DFT results

HN(CH3)2 on the Co/Si-terminated (110) surface of CoSi2 was studied in rev-vdW-DF2, where its zero-point energy change on adsorption equals 0.09 eV, its net Bader charge on the adsorbate equals 0.10 e, its work function change on adsorption (one adsorbate per 1.21 nm²) equals -0.83 eV and its highest harmonic wavenumber of the adsorbate equals 3320 cm-1.

CH3NCH2 on the (321) surface of molybdenum was studied in rev-vdW-DF2, where its zero-point energy change on adsorption equals 0 eV, its net Bader charge on the adsorbate equals -0.86 e, its work function change on adsorption (one adsorbate per 1.11 nm²) equals -0.46 eV and its highest harmonic wavenumber of the adsorbate equals 3003 cm-1.

Within rev-vdW-DF2, CH3C(CH2)CH3 on the N/Ti-terminated (100) surface of TiN is found to have a zero-point energy change on adsorption of 0.02 eV, a net Bader charge on the adsorbate of -0.06 e, a work function change on adsorption (one adsorbate per 1.07 nm²) of -0.37 eV and a highest harmonic wavenumber of the adsorbate of 3128 cm-1.

Within rev-vdW-DF2, SiI3N(CH3)2 adsorbed on Si-terminated Mo5Si3(110) is found to have a zero-point energy change on adsorption of 0 eV, a net Bader charge on the adsorbate of -0.02 e, a work function change on adsorption (one adsorbate per 1.01 nm²) of -0.76 eV and a highest harmonic wavenumber of the adsorbate of 3034 cm-1.

Within rev-vdW-DF2, MoOBr3* on the Mo/N-terminated β-Mo2N(001) surface is found to have a zero-point energy change on adsorption of 0.03 eV, a net Bader charge on the adsorbate of -1.27 e, a work function change on adsorption (one adsorbate per 1.08 nm²) of 0.34 eV and a highest harmonic wavenumber of the adsorbate of 686 cm-1.

Al(C2H5)3/RuAl(100) (Al-terminated) was studied in rev-vdW-DF2, where its zero-point energy change on adsorption equals 0.01 eV, its net Bader charge on the adsorbate equals -0.41 e, its work function change on adsorption (one adsorbate per 1.07 nm²) equals -0.12 eV and its highest harmonic wavenumber of the adsorbate equals 2991 cm-1.

Within rev-vdW-DF2, cyclo[CH2CH2CH2CH2CH2CH2CH2CH2] adsorbed on Si-terminated IrSi(011) (axes b < a < c) is found to have a zero-point energy change on adsorption of -0.02 eV, a net Bader charge on the adsorbate of -0.03 e, a work function change on adsorption (one adsorbate per 1.57 nm²) of -0.25 eV and a highest harmonic wavenumber of the adsorbate of 2972 cm-1.

Within rev-vdW-DF2, AlH2(dmap) adsorbed on Cu(111) (dmap: 1-dimethylamino-2-propoxide) (remark: some starts fell apart, so it may be short-lived) is found to have a zero-point energy change on adsorption of 0.01 eV, a net Bader charge on the adsorbate of 0.34 e, a work function change on adsorption (one adsorbate per 0.9 nm²) of -1.73 eV and a highest harmonic wavenumber of the adsorbate of 3045 cm-1.